First-principles data

[DFT (r2SCAN)] Ba2CoAgN (space group P4/mmm): net spin moment = 0.00 μ_B/atom
[r²SCAN+U] LiCo2O4 (space group C2/c): mean Bader charge on lithium atoms = 0.90 e, mean Bader charge on cobalt atoms = 1.59 e, mean Bader charge on oxygen atoms = -1.02 e
[DFT (r2SCAN)] Y3VPt12 (space group P4/mmm): d_NN(Pt–Pt) = 2.73 angstrom, closest V–Pt contact distance = 2.73 angstrom, closest Y–Pt contact distance = 2.86 angstrom
[r²SCAN+rVV10] CsUV3O11 (space group P2_1/c): per-atom electron population of the occupied V(3d) states = 2.9, V 3d-band center vs. VBM (occupied states) = -3.34 eV, per-atom electron population of the occupied O(2p) states = 4.7, O 2p-band center vs. VBM (occupied states) = -2.27 eV
[DFT (r2SCAN)] Ag6ThF12 (space group R-3): ρλ along the worst axis = 207 ×10⁻¹⁶ Ω m², current spin polarization = -100 %
[r²SCAN+U] Li2Mn3GeO8 (space group C2/m): conduction-band effective mass = 1.10 m_0
[DFT (r2SCAN)] Ta2Ni9Zn (space group P4/mmm): per-atom electron population of the occupied Ta(5d) states = 4.1, occupied Ta 5d band centre relative to E_F = -4.07 eV, per-atom electron population of the occupied Ni(3d) states = 8.9, occupied Ni 3d band centre relative to E_F = -2.55 eV, per-atom electron population of the occupied Zn(3d) states = 10, occupied Zn 3d band centre relative to E_F = -7.53 eV
[DFT (r2SCAN)] AgGe2BO6 (space group C2/c): theoretical minimum direct band gap = 2.27 eV